Calculated properties

## underdense amorphous InGaZnO4 of density 5.24 g/cm³, O atom (neighbours Ga at 1.88 Å (which has 4 O), Zn at 1.98 Å (4 O), In at 2.24 Å (7 O); 2.75 Å from the defect) at an O vacancy (charge +1; the missing O was bonded to 1 In, 2 Ga and 1 Zn; nearest metals Ga at 1.8 Å, Ga at 1.9 Å, In at 2.7 Å, Zn at 2.9 Å and Zn at 3.7 Å)
HSE06 on r²SCAN geometries results
remark: a learned potential made the glass; this form is never the stable one in HSE06
s-projected atomic spin population (PAW sphere): 0.004 electrons
p spin population ρp inside the atom's PAW sphere: 0.056 electrons